{"formula": "the reaction SiH2Cl2* → SiH2Cl* + Cl* on Si-terminated Mo3Si(110) precovered with 7.4 Br per nm²", "case": "1.35 nm² cell", "xc": "rev-vdW-DF2", "d(Si–Cl) at the transition state for the bond being cleaved [Å]": 2.85, "magnitude of the imaginary frequency at the transition state in the rigid-slab approximation [1/cm]": 94, "net atomic Bader charges summed over the adsorbate in the transition state [e]": -0.62, "zero-point energy correction to the forward activation energy [eV]": -0.04}
{"formula": "surface reaction SiH3Cl* → SiH3* + Cl* on NiSi (111), Ni/Si-terminated, carrying 6.9 Cl per nm² beforehand", "case": "slab area 1.16 × 10⁻¹⁴ cm² per cell", "xc": "rev-vdW-DF2", "remark": "the surface itself rearranges; the layer rearranges into a higher form than its reference, and a lower one may exist; DFT didn't follow the whole path", "d(Si–Cl) at the transition state for the bond being cleaved [Å]": 2.51, "magnitude of the imaginary frequency at the transition state in the rigid-slab approximation [1/cm]": 125, "net atomic Bader charges summed over the adsorbate in the transition state [e]": -0.17, "zero-point energy correction to the forward activation energy [eV]": -0.01}
{"formula": "surface reaction SiH2Cl2* → SiH2Cl* + Cl* on silicon-terminated tetragonal WSi2(112) precovered with 4.0 N(CH3)2/nm²", "case": "slab area 1.24 × 10⁻¹⁴ cm² per cell", "xc": "rev-vdW-DF2", "remark": "the barrier may be too high, as the path starts above the reactants' lowest state", "d(Si–Cl) at the transition state for the bond being cleaved [Å]": 2.26, "magnitude of the imaginary frequency at the transition state in the rigid-slab approximation [1/cm]": 82, "net atomic Bader charges summed over the adsorbate in the transition state [e]": -0.42, "zero-point energy correction to the forward activation energy [eV]": -0.03}
{"formula": "SiCl4* → SiCl3* + Cl* on Si-terminated PtSi(011) (b < a < c) with 10.1 Pt nm⁻² preadsorbed", "case": "slab area 1.58 × 10⁻¹⁴ cm² per cell", "xc": "rev-vdW-DF2", "d(Si–Cl) at the transition state for the bond being cleaved [Å]": 2.12, "magnitude of the imaginary frequency at the transition state in the rigid-slab approximation [1/cm]": 75, "net atomic Bader charges summed over the adsorbate in the transition state [e]": 0.00, "zero-point energy correction to the forward activation energy [eV]": -0.02}
{"formula": "surface reaction SiHCl3_ad → SiHCl2_ad + Cl_ad on Si-terminated NbSi2(10-12) in the presence of 6.5 coadsorbed Br per nm²", "case": "slab area 1.53 × 10⁻¹⁴ cm² per cell", "xc": "rev-vdW-DF2", "remark": "the surface itself rearranges; the layer rearranges into a higher form than its reference, and a lower one may exist", "d(Si–Cl) at the transition state for the bond being cleaved [Å]": 2.38, "magnitude of the imaginary frequency at the transition state in the rigid-slab approximation [1/cm]": 168, "net atomic Bader charges summed over the adsorbate in the transition state [e]": -0.28, "zero-point energy correction to the forward activation energy [eV]": -0.04}
{"formula": "dissociation of SiClN(C(CH3)(NCH3))(CH3)* into SiN(C(CH3)(NCH3))(CH3)* and Cl* on Co/Si-terminated CoSi2(110)", "xc": "rev-vdW-DF2", "remark": "the saddle is mainly another motion than the bond's breaking", "d(Si–Cl) at the transition state for the bond being cleaved [Å]": 3.31, "magnitude of the imaginary frequency at the transition state in the rigid-slab approximation [1/cm]": 41, "net atomic Bader charges summed over the adsorbate in the transition state [e]": -1.38, "zero-point energy correction to the forward activation energy [eV]": -0.03}